DFT results

Crystal & Case & Method & Result \\
\hline
TS2 for Ge–O bond cleavage of GeF3–OSi(OH)3 by H3PO4 in water, a cluster model of germanium silicate & 3 further explicit waters, etchant at 1 mol/L, associative path; at this point: H transfer & B3LYP-D4/C-PCM & Ge-O distance (bond to the leaving group) 1.744 Å; magnitude of the imaginary frequency 389 cm-1 \\
the first transition state in the aqueous cleavage of the Ge-O bond of Ge(GeH3)(OH)2-OGeH3 (a cluster model of germanium's native oxide) by OH⁻ & 3 further explicit waters, etchant at 1 mol/L, associative path; at this point: Ge-O forms & B3LYP-D4/C-PCM & Ge-O distance (bond to the leaving group) 1.824 Å; magnitude of the imaginary frequency 90 cm-1; Ge-O distance (forming bond) 2.557 Å; angle between the forming bond and the bond to the leaving group 169 degrees \\
second transition state in the aqueous cleavage of the Ge-O bond of Ge(OH)F2-OSiH3 (a cluster model of SiGe's oxide) by OH⁻ & 3 further explicit waters, etchant at 1 mol/L, associative path; at this point: 2 H transfers & B3LYP-D4/C-PCM & Ge-O distance (bond to the leaving group) 1.785 Å; magnitude of the imaginary frequency 903 cm-1 \\
IM2 (aqueous Ge–O cleavage by HF2⁻, GeH(SiH3)2-OH cluster model of SiGe) & 3 further explicit waters, etchant at 1 mol/L, associative path; at this point: adduct & B3LYP-D4/C-PCM & Ge-O distance (bond to the leaving group) 2.457 Å; Ge-F distance (new bond) 1.886 Å; angle between the new bond and the bond to the leaving group 176 degrees \\
first transition state in the aqueous cleavage of the Ge-O bond of Ge(OH)F2-OSiH3 (a cluster model of SiGe's oxide) by H3PO4 & 3 further explicit waters, etchant at 1 mol/L, associative path; at this point: Ge-O forms and H transfer & B3LYP-D4/C-PCM & Ge-O distance (bond to the leaving group) 1.755 Å; magnitude of the imaginary frequency 370 cm-1; Ge-O distance (forming bond) 2.232 Å; angle between the forming bond and the bond to the leaving group 84 degrees \\
fourth intermediate in the aqueous cleavage of the Ge-O bond of Ge(OH)F2-OSiH3 (a cluster model of SiGe's oxide) by OH⁻ & 3 further explicit waters, etchant at 1 mol/L, associative path; at this point: adduct & B3LYP-D4/C-PCM & Ge-O distance (bond to the leaving group) 2.158 Å \\
the second transition state in the aqueous cleavage of the Ge-O bond of Ge(OH)3-OGe(OH)3 (a cluster model of GeO2) by acid hydrolysis with H3O⁺ & 4 further explicit waters, etchant at 1 mol/L, associative path; at this point: H transfer & B3LYP-D4/C-PCM & Ge-O distance (bond to the leaving group) 1.926 Å; magnitude of the imaginary frequency 502 cm-1 \\
second transition state of Ge-O bond rupture in the wet etching of GeO2 by aqueous OH⁻ (cluster model Ge(OGeH3)2(OH)-OGeH3) & 3 further explicit waters, etchant at 1 mol/L, associative path; at this point: Ge-O breaks & B3LYP-D4/C-PCM & Ge-O distance (bond to the leaving group) 2.591 Å; magnitude of the imaginary frequency 110 cm-1 \\